First-principles data

individual C atom on the (111) surface of Rh / GGA-PBEsol / shortest adatom–Rh bond length at the saddle point of the hop with the lowest activation energy: 1.81 Å / Δz from the clean surface's topmost atom, at the saddle point of the hop with the lowest activation energy: 1.14 Å / atoms-in-molecules (AIM) charge at the saddle point of the minimum-barrier hop: -0.34 e / adatom local spin magnetic moment, magnitude, by Hirshfeld analysis at the saddle of the minimum-barrier hop: 0.00 Bohr magnetons